{"formula": "Ba3P2S8", "sg": "P-3m1", "xc": "PBE0-1/3", "calculated band gap [eV]": 4.4}
{"formula": "VW4Si3", "sg": "I4/mcm, no. 140", "xc": "DFT-HSE06", "calculated band gap [eV]": 0.0}
{"formula": "FrCrSe2", "sg": "R3m, no. 160", "xc": "DFT-HSE06", "calculated band gap [eV]": 1.5}
{"formula": "ordered InTa0.5Nb0.5O4", "sg": "C2, no. 5", "xc": "MN12-SX", "calculated band gap [eV]": 4.2}
{"formula": "ordered Cs0.5Rb0.5MnBr3", "sg": "P-6m2, no. 187", "xc": "PBEsol+DMFT", "remark": "not the ground state", "calculated band gap [eV]": 4.3}
{"formula": "(11-20)-oriented CsHgBiF6 surface", "sg": "P312, no. 149", "case": "d_slab = 9.4 Å", "xc": "DFT-HSE06", "calculated band gap [eV]": 4.4}
{"formula": "ScHfRuCo", "sg": "F-43m", "case": "(110) surface, 4.4 Å film", "xc": "DFT-HSE06", "calculated band gap [eV]": 0.0}
{"formula": "YCuMnTe3", "sg": "Cmcm, no. 63", "xc": "DFT-HSE06", "remark": "doubtful", "calculated band gap [eV]": 0.4}